DFT results

a-InGaZnO4, O atom (bonded to 2 In and 2 Zn; 3.44 Å from the defect) at interstitial H (charge -1; as H on metal; nearest metals Zn at 1.6 Å, In at 2.0 Å, Zn at 2.5 Å, Zn at 2.5 Å and Ga at 3.0 Å)
functional: r2SCAN
remark: not checked against measurements; a learned potential made the glass; usually not the lowest form at this charge; without the cell's charged background, about 0.2 eV higher per unit of positive charge; with the core hole its sign may differ
initial-state O 1s binding-energy shift (relative to its element's mean in the defect-free film): -0.41 eV
initial-state O 1s binding-energy shift (relative to the same atom without the defect): -0.33 eV